| crystal | space group | theory | remark | result | experiment |
|---|---|---|---|---|---|
| TiTa₂Si₂C₅ | P3m1, trigonal | PET-MAD-S 1.6 (machine-learned potential) | - | G_Hill 111.9 GPa; Young's modulus (Voigt–Reuss–Hill average) 282.8 GPa; stiffness matrix element C11 362.3 GPa; stiffness matrix element C12 111.5 GPa; stiffness matrix element C13 111.2 GPa; stiffness matrix element C33 404.6 GPa | - |
| Al₇GaC₂O₈ | Cm, monoclinic | DFT (PBEsol) | - | G_Hill 64.29 GPa; Young's modulus (Voigt–Reuss–Hill average) 164.8 GPa; frequency of the highest optical mode at Γ in the computed cell 883.1 cm⁻¹; excess enthalpy over a mechanical mixture of Cmc21 Al₄CO₄ and Cmc21 Ga₄CO₄ 1.523 meV atom⁻¹; Poisson's ratio ν_H in the Hill approximation 0.281; polycrystalline P-wave velocity 8.392 km s⁻¹ | - |
| GaCuO₂ | C2/m, monoclinic | DFT (PBEsol) | doubtful: it relaxed to a cell whose proportions differ from the given one's by over 8% | G_Hill 61.42 GPa; Young's modulus (Voigt–Reuss–Hill average) 164.1 GPa; stiffness matrix element C11 243.6 GPa; stiffness matrix element C12 86.99 GPa; stiffness matrix element C13 107.3 GPa; stiffness matrix element C33 497.3 GPa | - |
| Ti2In | P63/mmc | PET-OMAD-S (machine-learned potential) | - | G_Hill 47.54 GPa; Young's modulus (Voigt–Reuss–Hill average) 123.9 GPa; stiffness matrix element C11 178.3 GPa; stiffness matrix element C12 111.9 GPa; stiffness matrix element C13 35.13 GPa; stiffness matrix element C33 226.1 GPa | - |
| CdRhNiPb | F-43m, cubic | MACE-MPA-0 (machine-learned potential) | - | G_Hill 15.24 GPa; Young's modulus (Voigt–Reuss–Hill average) 43.62 GPa; stiffness matrix element C11 112.2 GPa; stiffness matrix element C12 101.3 GPa; stiffness matrix element C44 29.43 GPa; Poisson's ratio ν_H in the Hill approximation 0.431 | - |
| SrGaAlS₄ | P4/nbm, tetragonal | PET-OMat-S (machine-learned potential) | - | G_Hill 20.12 GPa; Young's modulus (Voigt–Reuss–Hill average) 50.33 GPa; stiffness matrix element C11 54.02 GPa; stiffness matrix element C12 20.35 GPa; stiffness matrix element C13 14.57 GPa; stiffness matrix element C33 104.6 GPa | - |
| LaNiCuSi | P-6m2, hexagonal | PET-OMat-S (machine-learned potential) | - | G_Hill 36.42 GPa; Young's modulus (Voigt–Reuss–Hill average) 96.79 GPa; stiffness matrix element C11 173.6 GPa; stiffness matrix element C12 78.19 GPa; stiffness matrix element C13 56.45 GPa; stiffness matrix element C33 132.1 GPa | - |
| Y₃InN | Pm-3m, cubic | MACE-MPA-0 (machine-learned potential) | - | G_Hill 58.07 GPa; Young's modulus (Voigt–Reuss–Hill average) 141.6 GPa; stiffness matrix element C11 150.2 GPa; stiffness matrix element C12 50.77 GPa; stiffness matrix element C44 64.40 GPa; Poisson's ratio ν_H in the Hill approximation 0.219 | - |
| Cd₄SSeTe₂ | P-42m, tetragonal | Stillinger-Weber (force field) | - | G_Hill 25.44 GPa; Young's modulus (Voigt–Reuss–Hill average) 64.92 GPa; stiffness matrix element C11 74.81 GPa; stiffness matrix element C12 32.49 GPa; stiffness matrix element C13 35.70 GPa; stiffness matrix element C33 77.50 GPa | - |
| rock-salt gallium nitride | - | DFT (PBEsol) | - | G_Hill 153.5 GPa; Young's modulus (Voigt–Reuss–Hill average) 377.2 GPa; stiffness matrix element C11 354.9 GPa; stiffness matrix element C12 170.0 GPa; stiffness matrix element C44 215.6 GPa | GaN (P63mc): shear modulus = 118 GPa, Young's modulus = 308 GPa (single crystal) |
| B5P2As2Sb | R3m | DFT (PBEsol) | - | G_Hill 125.0 GPa; Young's modulus (Voigt–Reuss–Hill average) 289.2 GPa; stiffness matrix element C11 317.4 GPa; stiffness matrix element C12 56.50 GPa; stiffness matrix element C13 42.31 GPa | - |
| LaTi2Ni | P4/mmm | PET-OMat-S (machine-learned potential) | - | G_Hill 34.75 GPa; Young's modulus (Voigt–Reuss–Hill average) 89.49 GPa; stiffness matrix element C11 122.6 GPa; stiffness matrix element C12 45.97 GPa; stiffness matrix element C13 43.95 GPa; stiffness matrix element C33 119.2 GPa | - |
| ScZrW₄ | F-43m, cubic | PET-OMAD-S (machine-learned potential) | - | G_Hill 75.02 GPa; Young's modulus (Voigt–Reuss–Hill average) 199.9 GPa; stiffness matrix element C11 283.5 GPa; stiffness matrix element C12 156.9 GPa; stiffness matrix element C44 84.02 GPa; Poisson's ratio ν_H in the Hill approximation 0.333 | - |
| Ti₂MoAl₂ | C2/m, monoclinic | PET-MAD-S 1.6 (machine-learned potential) | - | G_Hill 72.63 GPa; Young's modulus (Voigt–Reuss–Hill average) 183.2 GPa; Poisson's ratio ν_H in the Hill approximation 0.262; polycrystalline P-wave velocity 6.611 km s⁻¹; v_t (polycrystal) 3.756 km s⁻¹; elastic-constant Debye temperature T_D 494.9 K | - |
| BaSeBr | Immm, orthorhombic | DFT (PBEsol) | - | G_Hill 5.90 GPa; Young's modulus (Voigt–Reuss–Hill average) 16.38 GPa; Poisson's ratio ν_H in the Hill approximation 0.388; polycrystalline P-wave velocity 2.633 km s⁻¹; v_t (polycrystal) 1.125 km s⁻¹ | - |
| CuCo5 | P-62m | PET-OMat-S (machine-learned potential) | - | G_Hill 82.64 GPa; Young's modulus (Voigt–Reuss–Hill average) 214.7 GPa; stiffness matrix element C11 298.0 GPa; stiffness matrix element C12 138.4 GPa; stiffness matrix element C13 96.45 GPa; stiffness matrix element C33 341.5 GPa | - |
| Lu4Ti2MgZnN2 | I4/mmm | MACE-MPA-0 (machine-learned potential) | - | G_Hill 61.28 GPa; Young's modulus (Voigt–Reuss–Hill average) 153.2 GPa; stiffness matrix element C11 165.7 GPa; stiffness matrix element C12 56.72 GPa; stiffness matrix element C13 72.08 GPa; stiffness matrix element C33 192.8 GPa | - |
| CoNiCd₂ | P4/mmm, tetragonal | PET-OMat-S (machine-learned potential) | - | G_Hill 34.71 GPa; Young's modulus (Voigt–Reuss–Hill average) 93.83 GPa; stiffness matrix element C11 143.1 GPa; stiffness matrix element C12 82.99 GPa; stiffness matrix element C13 98.09 GPa; stiffness matrix element C33 110.1 GPa | - |
| Hf₄CuGeC₂ | P-6m2, hexagonal | PET-OMAD-S (machine-learned potential) | - | G_Hill 73.67 GPa; Young's modulus (Voigt–Reuss–Hill average) 189.2 GPa; stiffness matrix element C11 258.1 GPa; stiffness matrix element C12 95.90 GPa; stiffness matrix element C13 94.42 GPa; stiffness matrix element C33 232.7 GPa | - |
| TaW₅Mo₂ | I4/mmm, tetragonal | EAM (force field) | - | G_Hill 134.9 GPa; Young's modulus (Voigt–Reuss–Hill average) 348.3 GPa; stiffness matrix element C11 456.0 GPa; stiffness matrix element C12 190.1 GPa; stiffness matrix element C13 190.8 GPa; stiffness matrix element C33 450.7 GPa | - |
| LiNbIrIn | F-43m | PET-OMat-S (machine-learned potential) | - | G_Hill 68.02 GPa; Young's modulus (Voigt–Reuss–Hill average) 177.9 GPa; stiffness matrix element C11 214.7 GPa; stiffness matrix element C12 123.9 GPa; stiffness matrix element C44 89.15 GPa; Poisson's ratio ν_H in the Hill approximation 0.308 | - |
| Ba₂AsI | R-3m, rhombohedral | PET-OMAD-S (machine-learned potential) | - | G_Hill 12.58 GPa; Young's modulus (Voigt–Reuss–Hill average) 32.08 GPa; stiffness matrix element C11 42.63 GPa; stiffness matrix element C12 12.93 GPa; stiffness matrix element C13 17.62 GPa; stiffness matrix element C33 32.65 GPa | - |
| Sc4NSe3 | Cmmm | MACE-MPA-0 (machine-learned potential) | - | G_Hill 58.59 GPa; Young's modulus (Voigt–Reuss–Hill average) 144.9 GPa; Poisson's ratio ν_H in the Hill approximation 0.236; polycrystalline P-wave velocity 5.867 km s⁻¹; v_t (polycrystal) 3.447 km s⁻¹; elastic-constant Debye temperature T_D 433.0 K | - |
| MgPb₂SnTeS₃ | Pm, monoclinic | DFT (PBEsol) | - | G_Hill 21.87 GPa; Young's modulus (Voigt–Reuss–Hill average) 56.68 GPa; frequency of the highest optical mode at Γ in the computed cell 250.1 cm⁻¹; excess enthalpy over a mechanical mixture of P2/m MgPb₂SnTe₄ and P2/m MgPb₂SnS₄ 27.40 meV atom⁻¹; Poisson's ratio ν_H in the Hill approximation 0.296; polycrystalline P-wave velocity 3.446 km s⁻¹ | - |
| RbKTe | P4/nmm | SevenNet-0 (machine-learned potential) | - | G_Hill 6.07 GPa; Young's modulus (Voigt–Reuss–Hill average) 15.55 GPa; stiffness matrix element C11 15.87 GPa; stiffness matrix element C12 7.75 GPa; stiffness matrix element C13 8.70 GPa; stiffness matrix element C33 28.47 GPa | - |
| YPdAu₄ | R3m, rhombohedral | PET-MAD-S 1.6 (machine-learned potential) | - | G_Hill 44.60 GPa; Young's modulus (Voigt–Reuss–Hill average) 120.3 GPa; stiffness matrix element C11 200.1 GPa; stiffness matrix element C12 106.9 GPa; stiffness matrix element C13 94.84 GPa; stiffness matrix element C33 196.6 GPa | - |
| Ba2ScFeO6 | Fm-3m | DFT (PBEsol) | not the ground state | G_Hill 97.15 GPa; Young's modulus (Voigt–Reuss–Hill average) 242.4 GPa; stiffness matrix element C11 281.6 GPa; stiffness matrix element C12 99.51 GPa; stiffness matrix element C44 101.4 GPa; maximum spin magnetic moment on a single atom 2.184 Bohr magnetons | - |
| CsK2BiF6 | R3 | DFT (PBEsol) | - | G_Hill 10.15 GPa; Young's modulus (Voigt–Reuss–Hill average) 26.87 GPa; stiffness matrix element C11 44.81 GPa; stiffness matrix element C12 24.42 GPa; stiffness matrix element C13 18.52 GPa; stiffness matrix element C33 27.36 GPa | - |
| Ag₂CuSiS₄ | I-4, tetragonal | SevenNet-l3i5 (machine-learned potential) | - | G_Hill 13.53 GPa; Young's modulus (Voigt–Reuss–Hill average) 38.02 GPa; stiffness matrix element C11 78.20 GPa; stiffness matrix element C12 64.96 GPa; stiffness matrix element C13 59.31 GPa; stiffness matrix element C33 76.06 GPa | - |
| Fr₂CaCl₄ | I4/mmm, tetragonal | DFT (PBEsol) | - | G_Hill 8.56 GPa; Young's modulus (Voigt–Reuss–Hill average) 22.41 GPa; stiffness matrix element C11 42.92 GPa; stiffness matrix element C12 7.09 GPa; stiffness matrix element C13 9.69 GPa | - |
| MgHg₃S₂Te₂ | R3m, rhombohedral | DFT (PBEsol) | - | G_Hill 12.75 GPa; Young's modulus (Voigt–Reuss–Hill average) 35.03 GPa; stiffness matrix element C11 67.73 GPa; stiffness matrix element C12 36.47 GPa; stiffness matrix element C13 32.49 GPa; stiffness matrix element C33 76.51 GPa | - |
| PdSnBi₂ | Cmmm, orthorhombic | PET-OMat-S (machine-learned potential) | - | G_Hill 14.69 GPa; Young's modulus (Voigt–Reuss–Hill average) 40.08 GPa; Poisson's ratio ν_H in the Hill approximation 0.364; polycrystalline P-wave velocity 2.689 km s⁻¹; v_t (polycrystal) 1.243 km s⁻¹; elastic-constant Debye temperature T_D 137.1 K | - |